{"compound": "2H-WSe2", "system": "Nb–H defect pair (Nb_W–H_i), 2H polytype, at the measured lattice, charge 0, C2v symmetry, local vibrational mode: the 2nd highest of 4", "method": "HSE06", "harmonic vibrational frequency [1/cm]": 1369}
{"compound": "Ru(0001) with 0.25 ML of O in hcp hollows, (2×2)", "system": "gain peak (mostly the C-C stretch of CH bonded to two C and Pt; the 3rd highest in wavenumber of 3 such) in the infrared difference spectrum (after less before, reacting groups only, field normal to the surface, 20 cm-1 line width) of the step Pt(MeCp)Me3 → Pt(MeCp)Me2* + Me*, computational cell 1.0 nm² in area", "method": "r2SCAN+rVV10", "remark": "such values missed their lab check in r2SCAN+rVV10; the product may have lower forms", "harmonic frequency [1/cm]": 1255}
{"compound": "α-cristobalite SiO2(101) surface with 4.9 single silanol groups per nm²", "system": "band of the O-C stretch of CH3 bonded to O (mixed with the Hf-O stretch of O bonded to C and Hf; the higher in wavenumber of 2 such; one mode per cell) at the reacting site after the step O-Hf(OMe)3* + H2O → O-Hf(OH)(OMe)2* + MeOH (earlier: Hf(OMe)4 monomer binds at O-H and loses OMe as MeOH), computational cell 1.6 nm² in area", "method": "rev-vdW-DF2", "remark": "such values missed their lab check in r2SCAN+rVV10; the product may have lower forms", "harmonic frequency [1/cm]": 1177}
{"compound": "amorphous Al2O3 with 7.2 OH per nm²", "system": "gain peak (mostly the O-H stretch of OH bonded to Al and Hf) in the infrared difference spectrum (after less before, reacting groups only, field normal to the surface, 20 cm-1 line width) of the step O-H* + HfCl4 → O-HfCl3* + HCl, 1.1 nm² cell", "method": "r2SCAN+rVV10", "remark": "such values missed their lab check in r2SCAN+rVV10; one small patch, and a learned potential made the glass; other bonds also changed, which the equation doesn't show; the product may have lower forms", "harmonic frequency [1/cm]": 3828}
{"compound": "bare Rh(111)", "system": "band of the symmetric Ru-C stretch of CH bonded to two C and Ru (one mode per cell) at the reacting site after the step RuCp2 → Ru(C5H5)* + C5H5*, 1.0 nm² cell", "method": "PBEsol", "remark": "such values missed their lab check in r2SCAN+rVV10; the product may have lower forms", "harmonic frequency [1/cm]": 325}
{"compound": "β-Si3N4(0001) covered with NH2 (6.0 nm⁻²) and NH (6.0 nm⁻²)", "system": "band of the symmetric Si-Cl stretch of Cl bonded to Si (mixed with the skeletal bend at SiH bonded to two Cl and N; one mode per cell) at the reacting site after the step N-H* + SiHCl3 → N-SiHCl2* + HCl, computational cell 1.5 nm² in area", "method": "PBEsol", "remark": "such values missed their lab check in r2SCAN+rVV10; the product may have lower forms; less sure, as it couples to atoms that were held", "harmonic frequency [1/cm]": 492}
{"compound": "4H-SiC", "space_group": "P63mc, hexagonal", "system": "F–O defect pair (F_C–O_i), 4H polytype, charge 0, Cs symmetry, local vibrational mode: the only one, an asymmetric Si-O-Si stretch", "method": "PBEsol at r2SCAN's lattice", "remark": "may lie within the host's longitudinal optical band", "harmonic frequency calculated in the 96-atom host supercell with one k-point [1/cm]": 980}
{"compound": "beta-Ga2O3", "system": "Be–Si defect pair (BeGa–SiGa), charge 0, at a 4-fold site of Ga, C1 symmetry, local vibrational mode: the 2nd highest of 4", "method": "RPBE at r2SCAN's lattice", "remark": "its lab check passed, but had no case like this", "harmonic vibrational frequency [1/cm]": 866}